Calculated properties

clean InSb (110), reaction In(CH3)3(g) → In(CH3)2* + CH3* (dissociative adsorption; In(CH3)2 goes to the Sb atom and CH3 to the In atom) at two bonded surface atoms (bare In and bare Sb), 1.80 nm² cell
functional: r2SCAN+rVV10
formed In-Sb bond length in the final state (FS): 2.80 Å
formed C-In bond length in the final state (FS): 2.18 Å

CH3CH(CH2)CH3* dissociating to CH3C(CH2)CH3* + H* on Al/Cu-terminated θ-CuAl2(101)
functional: optB88-vdW//rev-vdW-DF2
remark: not checked against measurements
energy of reaction with all species adsorbed separately: 0.56 eV

GaN (gallium nitride), (Zn_Ga–Mn_Ga) defect complex, charge -1, spin 2, about Cs symmetry, nucleus: Ga with 4 N at 1.92 to 1.95 Å, 3.2 Å from the atom with the most spin, mean of 2 alike
functional: HSE06 hybrid DFT
remark: the isotropic part lacks core polarization
isotropic hyperfine parameter a(⁶⁹Ga): 12.4 MHz
dipolar hyperfine coupling T(⁶⁹Ga) (A∥ = A_iso + 2T): 0.87 MHz

monoclinic InGaZnO4 (IGZO) (space group P2/m), (Li_Zn–F_O) defect complex, with its cations ordered, on the O site with 3 In + 1 Zn neighbours at a mean 2.12 Å, net spin 1 μB at charge +1 and 0 μB at charge 0, in a metastable form at charge +1
functional: HSE06 hybrid DFT
remark: such energies were too low in their lab check
E_em^vert (e⁻ capture, initial q = +1): 1.63 eV
vertical photoionisation energy for hole release from charge state +1: 1.39 eV

Σ3 (111)[1-10] symmetric tilt CSL boundary in CsCl-type RhAl with Rh substituted by Ge, one solute atom per 0.61 nm²
functional: r2SCAN meta-GGA
remark: not checked against measurements; the solute relaxes over 1 Å off that site
minimum segregation energy over all sites, relative to a substitutional site in bulk RhAl (negative if bound): -2.00 eV

amorphous Ga-Zn oxide (Ga:Zn = 1:1), Zn atom (bonded to 4 O; 3.72 Å from the defect) at an O vacancy holding two H (charge 0; as two H on metals; the missing O was bonded to 2 Ga and 1 Zn; nearest metals Ga at 1.8 Å, Ga at 2.1 Å, Zn at 2.1 Å, Ga at 3.5 Å and Zn at 3.7 Å)
functional: HSE06 on r2SCAN geometries
remark: such values missed their lab check; a learned potential made the glass
⁶⁷Zn quadrupolar coupling constant C_Q: 26.2 MHz

AlCpCl2 adsorbed on Al-terminated Ni2Al3(10-11)
functional: rev-vdW-DF2
remark: this method missed its lab check on binding energies
harmonic Gibbs free energy of adsorption at 10 Pa and 200 °C: -1.20 eV
harmonic Gibbs free energy of adsorption at 10 Pa and 300 °C: -0.94 eV
harmonic Gibbs free energy of adsorption at 10 Pa and 400 °C: -0.69 eV

hydrogen-terminated germanium (111) with one Ge-H bond per top-layer atom, etch step (*Ge)3GeH + Br(g) → (*Ge)3Ge• + HBr(g) (Br• taking H), 1.25 nm² cell
functional: HSE06-D3(BJ)//r2SCAN+rVV10
remark: this method missed its lab check on barriers; no saddle was found; semilocal DFT tends to lower or remove radicals' barriers
effective barrier (largest energy rise from an earlier to a later state along the pathway, including desorption): 0.31 eV

densified amorphous SiO2, reaction Si-O + NH3 → Si-NH2 + H-O of one molecule with one Si-O bond, at one 1.63 Å bond picked for a low product, with the attacked Si bonded to 4 O, and the leaving O to 2 Si at an angle of 138° to the bond
functional: rev-vdW-DF2 on r2SCAN+rVV10 geometries
remark: the same calculation in r2SCAN+rVV10 missed its lab check on reaction energies; the glass is a bond-switching model; other bonds change too
energy of reaction from the separated gas molecule and glass, negative when energetically favored: -0.12 eV

HCO adsorbed on Mo(110) precovered with 1.7 C6H6 per nm², 1.75 nm² cell
functional: r2SCAN+rVV10//rev-vdW-DF2
remark: the same calculation in rev-vdW-DF2 missed its lab check on clean surfaces; the clean surface's cell may differ in width
E_ads − E_ads(clean surface), positive if weaker: -0.03 eV

a-In-Zn-O (cation ratio In:Zn = 1:2), O atom (neighbours Zn at 2.05 Å (which has 4 O), In at 2.19 Å (5 O), In at 2.22 Å (6 O), In at 2.30 Å (5 O), Zn at 2.33 Å (5 O)), defect-free, quenched sample 1, 1 eV broadening, energy scale calibrated to ZnO's measured peak
functional: r2SCAN with half a core hole
remark: such values missed their lab check; a learned potential made the glass
O K-edge absorption threshold (taken at a cross-section of 0.25 Mb): 531.40 eV
absorption-weighted mean photon energy ⟨E⟩ at the O K edge from 528 to 548 eV: 538.63 eV
O K-edge XANES peak energy (peak 1 of 3): 534.0 eV
position of the 2nd of 3 oxygen K-edge absorption peaks: 538.8 eV
position of the 3rd of 3 oxygen K-edge X-ray absorption peaks: 540.8 eV

gaseous ZrEtCl3, name: trichloro(ethyl)zirconium
functional: G0W0@ωB97X-D3(BJ)//ωB97X-D3(BJ)
remark: not checked against measurements
binding energy of the occupied level numbered 13 from the HOMO, degenerate sets counted once: 38.3 eV